We ran PBEsol on copper diffusion along the Σ11 (113)[1-10] symmetric tilt grain boundary in face-centered cubic iridium (remark: the same calculation in r2SCAN missed its lab check) and found that its E(substitutional Cu) − E(most stable Cu state there) is 0.00 eV and its E(Cu_Ir + V_Ir pair) − E(most stable Cu state there) is 1.63 eV. We ran PBEsol on GB diffusion of Cu in the Σ5 (310)[001] symmetric tilt GB of fcc Rh (remark: the same calculation in r2SCAN missed its lab check) and found that its E(substitutional Cu) − E(most stable Cu state there) is 0.00 eV, its E(Cu_Rh + V_Rh pair) − E(most stable Cu state there) is 1.43 eV and its relative energy of the Cu interstitial or interstitialcy, referenced to the most stable Cu state there is 0.49 eV.